First-principles data

diffusion of the pair of substitutional Si and a vacancy on Ti sites along the Σ13 (510)[001] symmetric tilt grain boundary in rock-salt TiN by r2SCAN (remark: not checked against measurements; not relaxed in its magnetic state) => segregation energy from the same defect in bulk TiN (negative if bound) -1.37 eV